Crystal	System	Method	Remark	Result
a free-standing (100) film of 8 cation layers cut from tetragonal (P42/nmc) Hf0.5Zr0.5O2	indexed on a 3.6 × 3.6 × 5.2 Å cell, Hf and Zr in alternate planes, with 1 NH3 taken up on each face per 37 Å² cell	r2SCAN+rVV10	not checked against measurements; it may have no barrier to the lower form; only metastable	surface energy (mean of both faces, relative to the crystal and free NH3 at 0 K) 1.2 J/m²; energy relative to the bulk monoclinic (P21/c) phase and free NH3 at 0 K 434.4 meV per cation; energy above the lowest structure found for this film 25 meV per cation
a free-standing (100) film of 8 cation layers cut from anatase (I41/amd) TiO2	2×1 cell, with 2 × (3 O replaced by 2 N) on each face per 72 Å² cell	PBEsol on r2SCAN+rVV10 geometries	not checked against measurements	surface energy (mean of both faces, relative to the crystal and free NH3 and H2O at 0 K) 2.7 J/m²; energy change from the bare film (per 3 O replaced by 2 N, taking up NH3 and giving off H2O, negative if favorable) 4.462 eV; magnitude of the difference between its faces' vacuum levels 0.00 eV